the first intermediate in the aqueous cleavage of the Mo-O bond of MoO2(OH)-OMoO2OH (a cluster model of MoO3) by HCl (3 further explicit waters, etchant at 1 mol/L, its parts already together, a path on which the metal first binds the new group; at this point: with the bond whole and a new group other than water on the metal) was studied in B3LYP-D4/C-PCM, where its molybdenum–oxygen separation along the bond to the leaving group equals 1.944 Å, its Mo–Cl bond distance (new bond) equals 2.400 Å and its ∠(new bond, bond to LG) equals 155 °.
Within ωB97X-D3(BJ), the product complex of the gas-phase oxygen transfer MoO2Br2 + CO → MoOBr2 + CO2 (singlet) (remark: spin-contaminated) is found to have a Mo–O distance (bond broken in the reaction) of 2.40 Å, a Mayer bond order of the Mo–O bond broken in the reaction of 0.14, a C-O bond distance (bond that forms during the reaction) of 1.18 Å and a Mayer bond order of the new C–O bond made by the reaction of 1.78.
Within ωB97X-D3(BJ), gaseous Mo(O2CH)⁻ (septet, anion of: (formato)molybdenum) (remark: a ground state's spin is unsure) is found to have a center–ligand internuclear distance R(Mo–O) of 2.593 Å and an O–Mo–O interatomic angle of 51 °.
Within ωB97X-D3(BJ), gaseous MoO⁺ (quartet, cation of: molybdenum monoxide) (remark: a ground state's spin is unsure) is found to have a distance between Mo and O of 1.612 Å.
gaseous MoO2(NMe2)2 (name: bis(dimethylamido)dioxomolybdenum) was studied in ωB97X-D3(BJ), where its center–ligand internuclear distance R(Mo–O) equals 1.687 Å, its center–ligand internuclear distance R(Mo–N) equals 1.926 Å, its N–Mo–N interatomic angle equals 109 °, its angle subtended at Mo by N and O equals 108 ° and its O–Mo–O interatomic angle equals 116 °.
gaseous Mo(O)MeCl⁻ (doublet, anion of: chloro(methyl)oxomolybdenum) was studied in ωB97X-D3(BJ), where its distance between Mo and O equals 1.670 Å, its distance between Mo and C equals 2.164 Å, its distance between Mo and Cl equals 2.356 Å, its angle subtended at Mo by C and Cl equals 121 °, its angle subtended at Mo by C and O equals 114 ° and its angle subtended at Mo by Cl and O equals 125 °.
Within ωB97X-D3(BJ), gaseous Mo(O)H⁺ (triplet, cation of: hydridooxomolybdenum) is found to have a distance between Mo and O of 1.604 Å, a distance between Mo and H of 1.689 Å and an angle subtended at Mo by H and O of 106 °.
Within ωB97X-D3(BJ), gaseous MoOS⁺ (doublet, cation of: oxosulfidomolybdenum) is found to have a distance between Mo and O of 1.629 Å, a distance between Mo and S of 2.060 Å and an angle subtended at Mo by O and S of 106 °.
Within ωB97X-D3(BJ), the gas-phase protolysis MoH2Cp2 + HCOOH → MoH2(HCOO)Cp + CpH (remark: a ground state's spin is unsure) is found to have a Mo-O distance (new bond, first product) of 2.17 Å, a Mayer bond order of the new Mo-O bond in the first product of 0.93 and a q_Hirshfeld(Mo) in product 1 of 0.48 e.
Within ωB97X-D3(BJ), the product complex of the gas-phase oxygen transfer MoO2Cl2 + CO → MoOCl2 + CO2 (singlet) (remark: spin-contaminated) is found to have a Mo–O distance (bond broken in the reaction) of 2.49 Å, a Mayer bond order of the Mo–O bond broken in the reaction of 0.12, a C-O bond distance (bond that forms during the reaction) of 1.17 Å and a Mayer bond order of the new C–O bond made by the reaction of 1.81.
Within ωB97X-D3(BJ), gaseous MoO2(Me-amd) (name: (N,N'-dimethylacetamidinato)dioxomolybdenum) is found to have a center–ligand internuclear distance R(Mo–O) of 1.693 Å, a center–ligand internuclear distance R(Mo–N) of 2.092 Å, a N–Mo–N interatomic angle of 63 °, a min ∠N-Mo-O of 115 °, a largest ∠N–Mo–O of 118 ° and an O–Mo–O interatomic angle of 117 °.
the third transition state in the aqueous cleavage of the Mo-O bond of MoO2(OH)-OMoO2OH (a cluster model of MoO3) by HF with H3O⁺ (3 further explicit waters, etchant at 1 mol/L, its parts already together, a path on which the metal first binds the new group; at this point: Mo-O breaks) was studied in B3LYP-D4/C-PCM, where its molybdenum–oxygen separation along the bond to the leaving group equals 3.205 Å and its imag. freq. (abs. value) equals 58 cm-1.